PET-OMat-S (machine-learned potential) predicts that the (10-11) surface of La2PtAl6Si4 (R-3m) (10.8 Å film) has a surface formation energy of 1.1 J/m^2.